Computed values

Crystal, Space group, Case, Theory, Remark, Result
Gd2Si2O7, P21/c, interstitial Se, r2SCAN meta-GGA, -, effective volume of one added selenium atom 65.8 Å3; change in the cell's net magnetic moment due to a single selenium interstitial 0.00 Bohr magnetons
Pb2Rb2Te3, "Pnma, No. 62", neutral Te vacancy (VTe), r²SCAN+rVV10, -, ΔM_tot per vacancy 0.00 Bohr magnetons
Al2GaNi5, "I4/mmm, No. 139", -, r2SCAN meta-GGA, -, crystal density 7.60 g/cm^3; E_compound − E_competing phases 53 meV atom⁻¹; atomisation energy per atom 4.61 eV per atom; total DOS at the Fermi energy 0.60 per eV per atom
PTi, "P63/mmc, No. 194", -, "r²SCAN, with faces that a learned potential relaxed and DFT didn't", -, energy of formation of a 5 nm nanocrystal based on surface slabs optimised with an ML potential instead of DFT -1.091 eV per atom
CrNi2Te3, "P21/m, No. 11", -, r²SCAN+rVV10, -, "max. atomic moment 2.94 Bohr magnetons; Js 0.00 T; magnitude of the spin polarisation P at the Fermi energy 0.00 %; lowest energy among non-FM spin configurations, referenced to FM -12 meV per magnetic atom"
(010)-oriented O3PdS surface, "P21/m, No. 11", -, r2SCAN meta-GGA, "on (010), next to O and Pd", "EFS(H2 dissociation, adjacent fragments, r²SCAN) -1.21 eV"
GaPZr4, "P4/mcc, No. 124", -, r²SCAN+rVV10, -, elastic shear modulus 85 GPa; Young modulus 209 GPa
Cl2CsI, "R-3m, No. 166", -, r²SCAN+rVV10, -, net spin moment 0.00 μ_B/atom
zircon-type ScAsO4, I41/amd, (100) surface, r2SCAN meta-GGA, -, surface energy 0.69 J m⁻²
MgS3Zn2, "Cmc21, No. 36", "bands: hse06, direction: fastest, kelvin: 300, field: 100, length: 50", ensemble Monte Carlo (on r²SCAN's valleys corrected by HSE06), -, peak drift velocity vp of electrons 1.82 10⁷ cm/s; E-field to attain 90% of max. electron velocity 75 kV/cm; field strength at which the electron drift velocity vd peaks 97 kV/cm; drop in electron drift velocity from its peak to its value at twice the peak field 39 %; drift velocity of electrons in an electric field of 100 kV/cm 1.82 10⁷ cm/s; electron ⟨E⟩ at 100 kV/cm 0.355 eV
(100)-oriented HfNi3Si2 surface, "C2/m, No. 12", -, r2SCAN meta-GGA, -, r2SCAN molecular adsorption energy of H2O -1.23 eV
Th2Ge, I4/mcm, -, r2SCAN meta-GGA, -, mean E_vac for a set of vacancies 2.57 eV
O48Rh8SbSr16Ta7, "I4/m, No. 87", -, "r²SCAN, without spin-orbit coupling, at 300 K", -, conduction-band density of states effective mass 1.00 mₑ; DOS effective mass md* for holes 7.58 mₑ
Ti3ZnO, Pm-3m, (100) surface, r2SCAN meta-GGA, "on the Ti2O side of (100), next to Ti", "H2 dissociation barrier relative to the adsorbed molecule at the r2SCAN level 0.28 eV; DFT-r2SCAN transition-state energy for bond cleavage in H2 -0.13 eV; EFS(H2 dissociation, adjacent fragments, r²SCAN) -1.47 eV"
ZnMo2Re2S8, Imm2, -, "G0W0@r²SCAN, before the exciton", -, "theoretical QP gap Eg (G₀W₀, no e–h interaction) 1.80 eV"
H18N6S7Sb4Zn, "P-1, No. 2", -, r2SCAN meta-GGA, -, ion-clamped dielectric constant (r²SCAN) 5.06
Ag2HgGeTeS3, Cm, -, r²SCAN+rVV10, -, crystal density 6.06 g/cm^3; E_compound − E_competing phases 41 meV atom⁻¹; atomisation energy per atom 3.08 eV per atom
Ga2O6Sr3, "R-3c, No. 167", -, r²SCAN+U, -, crystal density 4.66 g/cm^3; E_compound − E_competing phases 22 meV atom⁻¹
SbTc2Ti, "Fm-3m, No. 225", -, r2SCAN meta-GGA, -, crystal density 9.71 g/cm^3; E_compound − E_competing phases -57 meV atom⁻¹; atomisation energy per atom 5.34 eV per atom; total DOS at the Fermi energy 0.50 per eV per atom
Ba3GeO5, "I4/mcm, No. 140", -, DD-r²SCANH with spin-orbit coupling, -, theoretical band gap 5.81 eV
NiSnZn, "F-43m, No. 216", -, r2SCAN meta-GGA, -, mean atomic volume 16.9 A^3/atom
C3Ti2W2, "R-3m, No. 166", -, r2SCAN meta-GGA, -, elastic shear modulus 171 GPa; Young modulus 432 GPa
La2ZnNiO6, R-3, -, r²SCAN+U, -, elastic shear modulus 62 GPa; Young modulus 166 GPa
Hf2S, "P63/mmc, No. 194", -, r2SCAN meta-GGA, -, net spin moment 0.00 μ_B/atom